{"formula": "CCCCC adsorbed on Si-terminated NbSi2(10-12)", "xc": "rev-vdW-DF2", "remark": "this method missed its lab check", "formation energy (against CH4(g) and H2(g)) [eV]": 7.75}
{"formula": "OH adsorbate on bixbyite Y₂O₃(111) bearing 3.1 bridging F per nm² from fluorination", "case": "adsorbed without dissociation, 0.52/nm²", "xc": "RPBE-D3//r²SCAN+rVV10", "remark": "not checked against measurements; the gap nearly closes, so it's sensitive to the cell and method; a bond of the surface opens", "adsorption energy (negative if bound) [eV]": -1.89}
{"formula": "clean Ir(111) surface", "case": "N atom (in C2H6N; bonded to 2 C, and to Ir of the surface) of reacted Sn(NMe2)4 (split into C6H18N3Sn (on Ir) and C2H6N (on Ir)), surface coverage 0.98 nm⁻²", "xc": "PBEsol ΔSCF on r²SCAN+rVV10 geometries", "remark": "not checked against measurements; other products may be lower", "core-level N 1s binding-energy shift (relative to N bonded to 2 C and Sn in gaseous Sn(NMe2)4, after adding the adsorbate-free surface's work function) [eV]": -0.19}
{"formula": "hexagonal La2O3", "sg": "P-3m1", "case": "C on O's site, on the 1a site with 6 La + 6 O neighbours at a mean 2.94 Å", "xc": "r2SCAN meta-GGA", "remark": "the spin is unsure", "unpaired electrons (charge +6)": 0.0, "unpaired electrons (charge +4)": 0.0, "unpaired electrons (charge +2)": 2, "unpaired electrons (charge 0)": 2, "unpaired electrons (charge -1)": 1, "unpaired electrons (charge -2)": 0.0}
{"formula": "interstitial hydrogen just below the silicon-terminated (110) surface of Mo₃Si", "case": "H coverage of 1.5 atoms/nm², most favorable site 2.15 to 4.3 Å beneath the surface", "xc": "RPBE on rescaled rev-vdW-DF2 geometries", "remark": "the same calculation in rev-vdW-DF2 missed its lab check on pure metals", "absorption energy (H taken from gaseous ½ H2, negative if exothermic) [eV]": 1.03, "energy relative to H on the surface [eV]": 0.98}
{"formula": "GaAs", "case": "arsenic–gallium divacancy, charge +1, spin 1/2, about Cs symmetry, nucleus: Ga with 4 As at 2.45 to 2.47 Å, 2.45 Å from the atom with the most spin", "xc": "DD-PBE0 on HSE06 geometries", "remark": "sensitive to the k-mesh", "net spin on the atom (in its Voronoi cell) [electrons]": 0.010}
{"formula": "Mg-doped GaN (P63mc, 2.78% of Ga sites substituted, 1.2×10²¹ cm⁻³)", "case": "neutral dopants in a periodic supercell, undoped r2SCAN lattice parameters, without SOC", "xc": "LAK on r²SCAN geometries", "remark": "the same calculation in HSE06 missed its lab check", "calculated change in the band gap on doping (between the host-like band edges) [eV]": 0.032}
{"formula": "gaseous CHI2", "case": "name: diiodomethyl radical", "xc": "PBE0-D3(BJ)//ωB97X-D3(BJ)", "remark": "not checked against measurements", "vertical ionization energy [eV]": 7.84, "vertical electron affinity [eV]": 0.84, "adiabatic electron affinity [eV]": 1.78, "anion vertical detachment energy [eV]": 2.62}
{"formula": "amorphous Ta₂O₅ surface bearing 4.7 OH groups per nm²", "case": "MoO2Cl2 adsorbed on a full inhibitor layer of ethanol (bound by EtOH + OH* → C2H5O* + H2O; 4.7 per nm²), less one molecule per cell,, 1.27 nm² supercell", "xc": "rev-vdW-DF2//r²SCAN+rVV10", "remark": "not checked against measurements; one patch of a glass that a learned potential made; the slab has a lower form", "molecular adsorption energy (negative if bound) [eV]": -0.90}
{"formula": "substitutional H on an O site (H_O) in amorphous InGaZnO₄ quenched at 270 K/ps", "case": "averaged over sites", "xc": "HSE06 hybrid DFT", "remark": "a learned potential made the glass; not checked against measurements; the RPA puts such levels lower in energy; leaves out sites that trap nothing, so probably too deep for the whole film; some of its traps are shallow in r2SCAN, and may ionise in a larger cell", "transition level below conduction band (+1/-1) [eV]": -0.58, "transition level below conduction band (+1/-1, after any downhill hop at each charge) [eV]": -0.72}
{"formula": "tetragonal PbTiO₃ with K replacing Pb at the 180° domain wall on (100)", "case": "biaxially clamped to SrTiO₃ along a and b, defect charge state -1, located at (0, 0, 0) of the paraelectric parent cell, periodic wall area 65 Å² per defect, wall moved without bending", "xc": "HSE06 on r²SCAN+rVV10 geometries", "remark": "not checked against measurements; may not be converged with the cell's length", "barrier for the same area of wall without the defect [eV]": 0.402}
{"formula": "2×1-reconstructed Si(100) with both atoms of each dimer terminated by one H apiece", "case": "reaction Si-H* + MoO2Cl2 → Si-Cl* + MoHO2Cl at a full inhibitor layer of butylphosphonic acid (bound by BuPO3H2 + H* → PC4H10O3* + H2; 5.1 per nm²), less one molecule per cell,, 1.18 nm² supercell", "xc": "rev-vdW-DF2//r²SCAN+rVV10", "remark": "not checked against measurements", "reaction energy (from the separated reactants to the adsorbed products) [eV]": -0.07, "reaction energy (from the separated reactants to the separated products) [eV]": 0.98}